DFT results

When the etch step (*O)3SiCl + HCl(g) + H2O(g) → (*O)2SiCl2 + *OH + H2O(g) (HCl breaking the Si-O back bond, with H2O as the proton's relay) on amorphous SiO2 with 4.1 OH per nm² (at the Si that starts bonded to O at 1.60, O at 1.62, O at 1.64 and Cl at 2.04 Å, whose 1.64 Å bond breaks, 1.45 nm² cell) is calculated with r²SCAN+rVV10 (remark: one patch of a glass that a learned potential made; one site of one small amorphous model; the reference surface relaxed to a lower form; the surface is metastable, as it has a lower form), the vacuum-aligned highest occupied level of the product slab, free of gaseous products is -8.29 eV, the lowest unoccupied eigenvalue of the reacted slab, referenced to the vacuum level, with no gas-phase products present is -2.09 eV and the dipole moment change Δμ_z per cell (z pointing out of the surface, after minus before the step, any volatile product removed) is -0.04 e Å.
We ran r²SCAN+rVV10 on the reaction N-SiH2(NEt2)* + H → N-SiH(NEt2)* + H2 (hydrogen abstraction by a radical; following N-H* + SiH2(NEt2)2 → N-SiH2(NEt2)* + HNEt2; the grafted Si is bonded to one NH of the surface) on (0001) surface of β-Si3N4 covered with NH2 (6.0 nm⁻²) and NH (6.0 nm⁻²) (slab area 1.50 nm² per cell) and found that its highest occupied level of the slab relative to the vacuum level before the reaction is -4.36 eV, its slab LUMO energy relative to vacuum before the reaction step is -0.60 eV, its vacuum-aligned highest occupied eigenvalue of the slab in the final state without any gas-phase product is -3.78 eV and its vacuum-aligned lowest empty level of the slab after reaction and purge of any gaseous product is -1.72 eV.
When the reaction CH3(g) + H* → CH4(g) (abstraction by a radical) at a surface Si atom on H-terminated Si(110) (slab area 1.25 nm² per cell) is calculated with r²SCAN+rVV10 (remark: its k-points omit Γ, so the gap may be too wide), the highest occupied level of the slab relative to the vacuum level before the reaction is -5.30 eV, the slab LUMO energy relative to vacuum before the reaction step is -3.23 eV and the vacuum-aligned highest occupied eigenvalue of the slab in the final state without any gas-phase product is -5.06 eV.